DFT results

| Crystal | Symmetry | System | Method | Result |
|---|---|---|---|---|
| tetragonal Au-In compound AuIn | P4/nmm, #129 | - | r2SCAN+SOC | density of states within about 0.4 eV of the Fermi level 0.283 states/eV per atom |
| cubic Ca-Zn-Ag compound CaZnAg4 | F-43m, #216 | cell parameters taken from CaMgAg4 | LDA | density of states within about 0.2 eV of the Fermi level 0.517 states/eV per atom |
| Li2Sr2PAs | P-6m2 | - | LDA | volume 22 Å³ per atom |
| TaW5Nb2 | I4/mmm | on the lattice of TaW5Mo2 | HSE06 | density of states within about 0.2 eV of the Fermi level 0.409 states/eV per atom |
| tetragonal ZrInSe (zirconium indium selenide) | P4/nmm, #129 | - | r2SCAN | theoretical band gap 0.0 eV |
| MgZn3O4 | P-4m2 | - | r2SCAN | energy of formation -1.9 eV per atom |
| triclinic CdSc2SeTe3 | P1, #1 | - | vdW-DF2 | theoretical smallest direct gap 1.494 eV |
| W5MoN6 | P-62m | - | r2SCAN | density of states within about 0.4 eV of the Fermi level 0.524 states/eV per atom |
| LiTlZrF6 | P312 | +1.5% biaxial strain in the (0001) plane | PBEsol | volume 17 Å³ per atom |
| orthorhombic CuSb2 (copper antimonide) | Pnnm, #58 | - | SCAN+rVV10 | energy of formation 0.1 eV per atom |
| tetragonal FrGaO2 (francium gallium oxide) | I-42d, #122 | cell parameters taken from FrInO2 | TASK | theoretical smallest direct gap 3.664 eV |
| zinc silicate phase III | - | - | r2SCAN | longest distance from O to its first shell of neighbours 1.633 Å |